Simulation summary

At the HSE06@PBE level, trigonal Cd4SSeTe2 [#156] (-0.75% biaxial strain parallel to (0001)) shows a calculated smallest direct gap of 0.777 eV.